Simulation summary

Within r²SCAN, La26As13Te11Br2 (space group P1) (far pair) is found to have a density of states within about 0.4 eV of the Fermi level of 0.501 states/eV per atom and an interaction energy of the pair (negative for attraction) of -0.003 eV.
Se substituting for S in Zr5Pb3S (space group P63/mcm) (1 in 4) was studied in GGA-PBEsol, where its density of states within about 0.4 eV of the Fermi level equals 0.547 states/eV per atom.
Within HSE, a neutral Mn vacancy in ScMnFe4 (space group F-43m) (24-atom cell) is found to have a density of states within about 0.4 eV of the Fermi level of 0.539 states/eV per atom, a spin polarisation near the Fermi level of -58.00 %, a net spin moment of the cell of 50.84 μB and a largest spin moment on one atom of 3.962 μB.
Within HSE, the point defect In_Y^{0} in CaYPt4In2 (space group P-6m2) (32-atom cell) is found to have a density of states within about 0.4 eV of the Fermi level of 0.366 states/eV per atom.
Within GGA-PBEsol, Sc4Pt2NiZn (space group R-3m) is found to have a density of states within about 0.4 eV of the Fermi level of 0.693 states/eV per atom.
Within r2SCAN+SOC, the point defect Ge_Sb in Ni6SiSb (space group P4/mmm) (1 in 4) is found to have a density of states within about 0.4 eV of the Fermi level of 0.593 states/eV per atom.
ZrTa2N4 (space group Cmcm) was studied in HSE, where its density of states within about 0.4 eV of the Fermi level equals 0.308 states/eV per atom.
Within r²SCAN, rutile VO2 (space group P42/mnm) is found to have a density of states within about 0.4 eV of the Fermi level of 0.461 states/eV per atom, a spin polarisation near the Fermi level of 99.63 % and a largest spin moment on one atom of 0.960 μB.